First-principles data

When C14H8N4S6 (P-1) is calculated with r²SCAN+rVV10, the average Bader charge of C is 0.19 e, the average Bader charge of H is 0.10 e, the average Bader charge of N is -1.26 e and the average Bader charge of S is 0.26 e.

We ran r²SCAN on PrMnGe (P4/nmm) and found that its average Bader charge of Pr is 1.19 e, its average Bader charge of Mn is 0.43 e and its average Bader charge of Ge is -1.62 e.